Relaxed structures from a DFT study of Si on Ge's site next to interstitial F in Ge (Fd-3m)

They can include metastable forms and reference structures, such as a clean host or a free molecule. Learned potentials proposed many of the starting structures, and made any amorphous part.

A periodic cell (FGe255Si, charge -1), relaxed in r2SCAN:
257
Lattice="-11.3521 11.3521 11.3521 11.3521 -11.3521 11.3521 11.3521 11.3521 -11.3521" pbc="T T T"
Ge 12.772 9.926 -9.926
Ge 14.191 8.509 -8.508
Ge 12.772 7.091 -7.09
Ge 9.931 9.933 -7.097
Ge 8.51 5.678 -5.678
Ge 14.192 5.672 -5.672
Ge 11.351 8.513 -5.678
Ge 8.516 11.356 -5.677
Ge 5.679 14.193 -5.677
Ge 7.096 4.256 -4.256
Ge 12.773 4.253 -4.252
Ge 4.293 7.104 -4.251
Ge 9.931 7.095 -4.259
Ge 7.099 9.938 -4.26
Ge 12.771 9.93 -4.261
Ge 4.261 12.777 -4.26
Ge 2.841 2.818 -2.817
Ge 8.515 2.838 -2.838
Ge 14.188 2.83 -2.829
Ge 5.684 5.674 -2.826
Ge 11.352 5.678 -2.84
Ge 8.512 8.512 -2.84
Ge 11.351 11.347 -2.844
Ge 5.675 11.353 -2.84
Ge 5.67 17.028 -2.844
Ge 1.42 1.406 -1.406
Ge 7.096 1.418 -1.418
Ge 12.773 1.407 -1.406
Ge 18.451 1.424 -1.424
Ge 4.26 4.249 -1.414
Ge 9.935 4.259 -1.421
Ge 15.61 4.255 -1.418
Ge 7.1 7.092 -1.411
Ge 12.772 7.095 -1.42
Ge 4.252 9.93 -1.427
Ge 9.931 9.928 -1.423
Ge 1.415 12.778 -1.411
Ge 7.093 12.77 -1.421
Ge 4.251 15.609 -1.423
Ge 1.418 18.449 -1.42
Ge 2.837 -0.009 0.01
Ge 8.516 0.001 0
Ge 14.178 -0.023 0.024
Ge 19.859 -0.001 0.002
Ge 5.68 2.839 0.005
Ge 11.352 2.841 -0.004
Ge 17.026 2.832 0.002
Ge 2.838 5.677 -0.003
Ge 8.519 5.676 0.006
Ge 14.19 5.676 0.001
Ge 5.673 8.514 -0.002
Ge 11.353 8.514 -0.001
Ge 8.513 11.347 -0.005
Ge 2.837 11.351 -0.002
Ge -0.001 14.197 0.006
Ge 5.67 14.191 -0.005
Ge 2.837 17.03 -0.001
Ge -0.002 19.867 0.001
Ge 7.102 -1.423 1.423
Ge 18.436 -1.42 1.421
Ge 4.258 1.417 1.421
Ge 9.935 1.424 1.415
Ge 15.607 1.409 1.421
Ge 21.282 1.418 1.418
Ge 1.418 4.256 1.415
Ge 7.099 4.257 1.424
Ge 12.772 4.256 1.419
Ge 18.445 4.255 1.418
Ge 4.256 7.094 1.418
Ge 9.936 7.096 1.422
Ge 15.601 7.097 1.426
Ge 1.416 9.933 1.418
Ge 7.092 9.932 1.417
Ge -1.421 12.776 1.424
Ge 4.255 12.769 1.417
Ge 9.924 12.766 1.415
Ge 1.419 15.613 1.422
Ge 7.089 15.602 1.415
Ge -1.421 18.45 1.419
Ge 12.794 -1.466 1.467
Ge 8.525 -2.84 2.841
Ge 19.862 -2.837 2.837
Ge -0.002 0 2.837
Ge 5.678 -0.001 2.838
Ge 11.358 0.004 2.82
Ge 17.004 -0.023 2.849
Ge 2.837 2.839 2.836
Ge 8.515 2.837 2.841
Ge 14.19 2.835 2.837
Ge 19.857 2.83 2.839
Ge -0.005 5.672 2.835
Ge 5.676 5.678 2.838
Ge 11.354 5.676 2.839
Ge -2.838 8.514 2.836
Ge 2.832 8.509 2.836
Ge 8.514 8.516 2.838
Ge 14.184 8.516 2.844
Ge 5.666 11.343 2.838
Ge 0.001 11.354 2.839
Ge -2.84 14.193 2.841
Ge 2.839 14.191 2.838
Ge 8.493 14.17 2.835
Ge -0.002 17.031 2.839
Ge 14.046 -2.981 2.982
Ge 15.56 -1.467 4.233
Ge 9.926 -1.381 4.249
Ge 7.098 -4.259 4.26
Ge 18.442 -4.255 4.256
Ge 4.258 -1.419 4.259
Ge 1.418 1.42 4.256
Ge 7.087 1.426 4.26
Ge 12.772 1.415 4.256
Ge 18.434 1.407 4.254
Ge -1.425 4.253 4.255
Ge 4.253 4.261 4.256
Ge 9.935 4.257 4.258
Ge 15.608 4.256 4.255
Ge -4.257 7.095 4.256
Ge 1.413 7.091 4.256
Ge 7.095 7.097 4.258
Ge 12.765 7.097 4.262
Ge -1.416 9.931 4.257
Ge 4.249 9.926 4.256
Ge 9.931 9.937 4.258
Ge -4.252 12.764 4.26
Ge 1.42 12.772 4.258
Ge 7.081 12.758 4.255
Ge -1.421 15.612 4.258
Ge 4.26 15.608 4.258
Si 12.567 -4.459 4.459
F 11.542 -5.485 5.486
Ge 8.53 -5.669 5.669
Ge 14.272 -5.674 5.675
Ge 5.679 -2.836 5.676
Ge 11.352 -2.754 5.675
Ge 17.031 -2.819 5.67
Ge 2.837 0.001 5.675
Ge 8.501 0.01 5.678
Ge 14.207 0.004 5.67
Ge 0 2.841 5.675
Ge 5.67 2.845 5.677
Ge 11.353 2.836 5.674
Ge -2.837 5.678 5.675
Ge 2.836 5.679 5.677
Ge 8.515 5.677 5.675
Ge 14.188 5.676 5.674
Ge -5.676 8.514 5.675
Ge 0.002 8.514 5.677
Ge 5.675 8.515 5.677
Ge 11.347 8.517 5.681
Ge -2.833 11.347 5.677
Ge 2.838 11.352 5.677
Ge 8.512 11.355 5.68
Ge -5.668 14.179 5.678
Ge 0 14.193 5.675
Ge 5.678 14.19 5.68
Ge 7.103 -7.084 7.085
Ge 12.825 -7.101 7.102
Ge 4.26 -4.257 7.096
Ge 9.926 -4.203 7.102
Ge 7.089 -1.415 7.103
Ge 12.778 -1.382 7.101
Ge -1.418 1.421 7.093
Ge 4.251 1.424 7.096
Ge 9.931 1.421 7.096
Ge -4.256 4.259 7.093
Ge 1.417 4.26 7.096
Ge 7.096 4.26 7.093
Ge 12.769 4.257 7.093
Ge -1.417 7.095 7.096
Ge 4.256 7.097 7.096
Ge 9.927 7.098 7.1
Ge 15.605 7.096 7.091
Ge -4.253 9.928 7.096
Ge 1.42 9.933 7.096
Ge 7.093 9.935 7.098
Ge -7.092 12.766 7.103
Ge -1.418 12.773 7.093
Ge 4.257 12.77 7.098
Ge 8.519 -8.507 8.508
Ge 5.678 -5.679 8.515
Ge 11.358 -5.669 8.498
Ge 2.839 -2.838 8.513
Ge 8.493 -2.834 8.534
Ge 14.187 -2.84 8.503
Ge 5.67 0.005 8.514
Ge 11.349 0.009 8.526
Ge -2.839 2.838 8.513
Ge 2.835 2.84 8.516
Ge 8.513 2.84 8.514
Ge 14.187 2.837 8.512
Ge 0.001 5.678 8.517
Ge 5.679 5.677 8.512
Ge 11.352 5.677 8.512
Ge -8.515 8.516 8.513
Ge -2.837 8.512 8.516
Ge 2.838 8.515 8.518
Ge 8.505 8.513 8.523
Ge -5.672 11.347 8.514
Ge 0 11.356 8.512
Ge 5.673 11.351 8.521
Ge 9.943 -7.084 9.925
Ge 7.081 -4.255 9.946
Ge 12.768 -4.259 9.93
Ge 4.255 -1.416 9.935
Ge 9.924 -1.415 9.938
Ge 1.415 1.412 9.927
Ge 7.093 1.421 9.934
Ge -1.421 4.256 9.932
Ge 4.261 4.261 9.928
Ge 9.934 4.26 9.931
Ge -4.266 7.092 9.927
Ge 1.419 7.097 9.938
Ge 7.082 7.098 9.946
Ge -7.094 9.932 9.935
Ge -1.417 9.938 9.928
Ge 4.255 9.932 9.944
Ge 9.93 9.935 9.934
Ge 11.348 -8.515 11.35
Ge 8.512 -5.679 11.35
Ge 11.352 -2.836 11.349
Ge -0.003 2.826 11.343
Ge -2.851 5.674 11.343
Ge 2.855 5.683 11.349
Ge 8.516 5.678 11.348
Ge 0.006 8.533 11.349
Ge 5.666 -2.838 11.362
Ge 2.837 0.003 11.354
Ge 8.513 0.006 11.357
Ge 5.676 2.841 11.352
Ge -5.674 8.514 11.354
Ge 5.652 8.503 11.376
Ge 1.426 4.252 12.734
Ge -1.426 7.104 12.734
Ge 9.931 -4.257 12.767
Ge 1.416 -1.417 12.771
Ge 7.092 -1.416 12.773
Ge 4.252 1.427 12.775
Ge 7.099 4.261 12.767
Ge -7.095 7.094 12.771
Ge 4.208 7.119 12.819
Ge 0 5.677 14.107
Ge 5.675 -5.677 14.19
Ge 0 0.004 14.189
Ge 5.673 0.003 14.19
Ge 2.835 2.85 14.193
Ge -5.674 5.677 14.189
Ge 5.679 5.683 14.172
Ge 4.256 -1.417 15.611
Ge 1.416 1.423 15.612
Ge -1.426 4.251 15.555
Ge 4.293 4.252 15.601
Ge 2.838 0.004 17.028
Ge 0.006 2.855 17.021
Ge 1.418 -1.415 18.448
Ge -1.409 1.428 18.437
Ge -0.004 0.003 19.867
